Crystal  Symmetry  Method  Remark  Highest-frequency Γ mode without LO–TO splitting [1/cm]
VCr  Pm-3m  r²SCAN  without LO-TO splitting  323